First-principles data

Task: estimate the GGA-PBEsol result for the (010) surface of orthorhombic Ag2SO4 [Fddd] (14.2 Å film).
Answer: valence band maximum below the vacuum level 6.10 eV

Task: estimate the GGA-PBE result for the (100) face of zirconium titanate (ZrTiO$_4$) [P2$_1$] (4.8 Å slab).
Answer: valence band maximum below the vacuum level 7.07 eV

Q: What does GGA-PBE give for the (100) face of Al$_3$N$_2$P [Imm2] (5.0 Å slab)?
A: The valence band maximum below the vacuum level is 5.21 eV.

Task: estimate the r²SCAN+D3(BJ) result for an isolated sheet of alpha-stannous oxide (thickness of 3 layers).
Answer: valence band maximum below the vacuum level 4.43 eV
Experiment gives SnO (P4/nmm) an ionisation energy of 4.65 eV (film, p-type, measured in air, photoelectron spectroscopy in air).

Task: estimate the r²SCAN result for the (10-10) face of wurtzite cadmium(II) telluride (4.0 Å slab).
Answer: valence band maximum below the vacuum level 5.56 eV
Measurements on CdTe (F-43m) find an ionisation energy of 5.8 eV.

Task: estimate the optB88-vdW result for the (001) face of zirconium orthogermanate (ZrGeO$_4$) [I4$_1$/a] (8.0 Å slab).
Answer: valence band maximum below the vacuum level 7.56 eV

Task: estimate the PBE+D3(BJ) result for the (10-10) face of MgZnO$_2$ [R-3m] (4.4 Å slab).
Answer: valence band maximum below the vacuum level 4.12 eV

Q: What does rev-vdW-DF2 give for an isolated sheet of AlB$_5$N$_6$ [Cm] (thickness of 2 layers) (remark: doubtful)?
A: The valence band maximum below the vacuum level is 5.77 eV.

Q: What does MS2 give for the (100) face of α-cristobalite silicon dioxide [P4$_1$2$_1$2] (7.4 Å slab)?
A: The valence band maximum below the vacuum level is 8.09 eV.
Measurements on SiO2 (amorphous) find an ionisation energy of 9.4 eV.

Q: What does GGA-PBE give for the (001) face of GeSiO$_4$ [C2] (19.0 Å slab)?
A: The valence band maximum below the vacuum level is 8.22 eV.

Q: What does revPBE+D3(BJ) give for the (11-20) face of In$_2$PSb [R3m] (6.7 Å slab)?
A: The valence band maximum below the vacuum level is 4.78 eV.

Task: estimate the RPBE result for the (001) face of Ge$_2$Si$_3$ [C2/m] (10.6 Å thick hydrogen-passivated film).
Answer: valence band maximum below the vacuum level 4.77 eV